| Crystal | Case | Functional | Remark | Result |
|---|---|---|---|---|
| amorphous In-Ga-Zn oxide (In:Ga:Zn = 3:1:1) | Zn atom (bonded to 4 O; to 5 O without the defect; 2.99 Å from the defect) at an O vacancy holding one H (charge -1; as H on metal; the missing O was bonded to 2 In and 2 Zn; nearest metals Zn at 1.9 Å, In at 2.2 Å, In at 2.3 Å, Zn at 2.3 Å and Zn at 3.0 Å) | r2SCAN meta-GGA | such values missed their lab check; a learned potential made the glass; it may ionize in a larger cell; metals trap two of the electrons, and in HSE06 such forms are almost never as stable as charge +1 | quadrupole coupling C_Q of ⁶⁷Zn -17.3 MHz; field-gradient asymmetry η 0.83 |
| amorphous InZnO_x (In/Zn = 2/1) | Zn atom (bonded to 4 O; 2.34 Å from the defect) at an O vacancy (charge +2; the missing O was bonded to 1 In and 3 Zn; nearest metals Zn at 1.9 Å, Zn at 2.3 Å, Zn at 2.4 Å, In at 2.5 Å and In at 3.3 Å) | LAK on r2SCAN geometries | such values missed their lab check; a learned potential made the glass | quadrupole coupling C_Q of ⁶⁷Zn 22.9 MHz |
| amorphous InZnO_x (In/Zn = 1/5) | Zn atom (bonded to 4 O; 3.25 Å from the defect) at an O vacancy (charge +2; the missing O was bonded to 1 In and 3 Zn; nearest metals Zn at 1.7 Å, Zn at 1.9 Å, Zn at 2.5 Å, In at 2.7 Å and Zn at 3.3 Å) | HSE06 on r2SCAN geometries | such values missed their lab check; a learned potential made the glass; includes a lasting rearrangement of the glass | quadrupole coupling C_Q of ⁶⁷Zn 15.0 MHz |
| amorphous GaZnO_x (Ga/Zn = 2/1) | Zn atom (bonded to 6 O; 3.59 Å from the defect) at interstitial H (charge -1; as a hydroxyl; nearest metals Ga at 2.4 Å, Ga at 2.6 Å, Ga at 2.8 Å, Ga at 2.9 Å and Ga at 3.1 Å) | HSE06 on r2SCAN geometries | such values missed their lab check; a learned potential made the glass; metals trap two of the electrons | quadrupole coupling C_Q of ⁶⁷Zn -15.0 MHz |
| amorphous In-Ga-Zn oxide (In:Ga:Zn = 1:1:2) | Zn atom (bonded to 4 O; 2.39 Å from the defect) at interstitial H (charge -1; as a hydroxyl; nearest metals Zn at 2.4 Å, Zn at 2.4 Å, Zn at 2.5 Å, Zn at 2.8 Å and In at 2.9 Å) | r2SCAN meta-GGA | such values missed their lab check; a learned potential made the glass; it may ionize in a larger cell; metals trap two of the electrons, and in HSE06 such forms are almost never as stable as charge +1; includes a lasting rearrangement of the glass | quadrupole coupling C_Q of ⁶⁷Zn -20.9 MHz; field-gradient asymmetry η 0.25 |
| amorphous In-Zn oxide (In:Zn = 1:2) | Zn atom (bonded to 4 O; 3.14 Å from the defect) at an O vacancy holding one H (charge +1; as H on metal; the missing O was bonded to 3 Zn; nearest metals Zn at 1.7 Å, Zn at 1.8 Å, Zn at 2.7 Å, Zn at 2.9 Å and Zn at 3.2 Å) | r2SCAN meta-GGA | such values missed their lab check; a learned potential made the glass | quadrupole coupling C_Q of ⁶⁷Zn 27.5 MHz; field-gradient asymmetry η 0.43 |
| non-crystalline In–Ga–Zn oxide with [In]:[Ga]:[Zn] = 1:3:2 | Zn atom (bonded to 4 O; 3.92 Å from the defect) (the higher in coupling of 2 such) at an O vacancy holding one H (charge +1; as H on metal; the missing O was bonded to 1 Ga and 3 Zn; nearest metals Zn at 1.9 Å, Zn at 1.9 Å, Ga at 2.4 Å, Zn at 3.0 Å and Ga at 3.4 Å) | LAK on r2SCAN geometries | such values missed their lab check; a learned potential made the glass | quadrupole coupling C_Q of ⁶⁷Zn -12.8 MHz |
| amorphous InGaZnO₄ generated with a cooling rate of 3 K/ps | Zn atom (bonded to 4 O; 2.60 Å from the defect) at interstitial H (charge -1; as a hydroxyl; nearest metals Zn at 2.5 Å, In at 2.5 Å, Zn at 2.5 Å, In at 2.6 Å and Zn at 2.6 Å) | r2SCAN meta-GGA | such values missed their lab check; a learned potential made the glass; it may ionize in a larger cell; metals trap two of the electrons, and in HSE06 such forms are almost never as stable as charge +1; includes a lasting rearrangement of the glass | quadrupole coupling C_Q of ⁶⁷Zn -16.5 MHz; field-gradient asymmetry η 0.29 |
| non-crystalline In–Ga–Zn oxide with [In]:[Ga]:[Zn] = 1:3:6 | Zn atom (bonded to 4 O; 3.97 Å from the defect) at interstitial H (charge -1; as a hydroxyl; nearest metals Zn at 2.6 Å, Zn at 2.7 Å, Zn at 2.9 Å, Ga at 3.0 Å and In at 3.2 Å) | LAK on r2SCAN geometries | such values missed their lab check; a learned potential made the glass; it may ionize in a larger cell; metals trap two of the electrons, and in HSE06 such forms are almost never as stable as charge +1 | quadrupole coupling C_Q of ⁶⁷Zn 27.7 MHz |
| non-crystalline In–Ga–Zn oxide with [In]:[Ga]:[Zn] = 2:1:3 | Zn atom (bonded to 5 O; 2.53 Å from the defect) at interstitial H (charge -1; as a hydroxyl; nearest metals In at 2.3 Å, In at 2.5 Å, Zn at 2.5 Å, Zn at 2.6 Å and Zn at 2.7 Å) | HSE06 on r2SCAN geometries | such values missed their lab check; a learned potential made the glass; metals trap two of the electrons, and in HSE06 such forms are almost never as stable as charge +1 | quadrupole coupling C_Q of ⁶⁷Zn 12.4 MHz |
| amorphous In-Zn oxide (In:Zn = 1:1) | Zn atom (bonded to 3 O; 3.58 Å from the defect) at an O vacancy holding one H (charge +1; as H on metal; the missing O was bonded to 1 In and 2 Zn; nearest metals Zn at 1.8 Å, In at 2.1 Å, Zn at 2.4 Å, Zn at 3.4 Å and Zn at 3.5 Å) | r2SCAN meta-GGA | such values missed their lab check; a learned potential made the glass; the structure isn't a minimum in HSE06 | quadrupole coupling C_Q of ⁶⁷Zn 50.6 MHz; field-gradient asymmetry η 0.19 |
| amorphous GaZnO_x (Ga/Zn = 1/5) | Zn atom (bonded to 4 O; 3.76 Å from the defect) at an O vacancy (charge +2; the missing O was bonded to 1 Ga and 2 Zn; nearest metals Ga at 1.8 Å, Zn at 2.1 Å, Zn at 2.5 Å, Zn at 3.2 Å and Zn at 3.6 Å) | r2SCAN meta-GGA | such values missed their lab check; a learned potential made the glass | quadrupole coupling C_Q of ⁶⁷Zn 28.2 MHz; field-gradient asymmetry η 0.40 |
| amorphous GaZnO_x (Ga/Zn = 1/2) | Zn atom (bonded to 4 O; 3.01 Å from the defect) at interstitial H (charge -1; as H on metal; nearest metals Zn at 1.6 Å, Ga at 2.9 Å, Zn at 3.0 Å, Zn at 3.2 Å and Ga at 3.4 Å) | HSE06 on r2SCAN geometries | such values missed their lab check; a learned potential made the glass; usually not the lowest form at this charge; the sign means little, as η is near 1 | quadrupole coupling C_Q of ⁶⁷Zn -24.9 MHz |
| amorphous GaZnO_x (Ga/Zn = 1/1) | Zn atom (bonded to 4 O at 1.88 to 2.07 Å), undefected host, quenched structure no. 8 | LAK on r2SCAN geometries | such values missed their lab check; a learned potential made the glass | quadrupole coupling C_Q of ⁶⁷Zn 25.6 MHz |
| amorphous In-Zn oxide (In:Zn = 1:3) | Zn atom (bonded to 4 O; 3.82 Å from the defect) at an O vacancy (charge 0; the missing O was bonded to 2 In and 1 Zn; nearest metals Zn at 1.2 Å, In at 1.9 Å, In at 2.1 Å, Zn at 3.2 Å and Zn at 3.4 Å) | LAK on r2SCAN geometries | such values missed their lab check; a learned potential made the glass | quadrupole coupling C_Q of ⁶⁷Zn 30.1 MHz |
| amorphous In-Ga-Zn oxide (In:Ga:Zn = 1:1:4) | Zn atom (with a share of the trapped electrons; neighbours O at 1.97, 2.09 and 2.11 Å; nearest metal Zn at 2.42 Å; 1.53 Å from the defect) at an O vacancy with one H 4.2 Å away (charge -1; as H on metal; the missing O was bonded to 4 Zn; the metals nearest to the vacant site are Zn at 1.5 Å, Zn at 1.7 Å, In at 2.1 Å, Zn at 2.7 Å and Zn at 3.3 Å) | LAK on r2SCAN geometries | such values missed their lab check; a learned potential made the glass; it may ionize in a larger cell; metals trap two of the electrons, and in HSE06 such forms are almost never as stable as charge +1 | quadrupole coupling C_Q of ⁶⁷Zn 13.8 MHz; field-gradient asymmetry η 0.65 |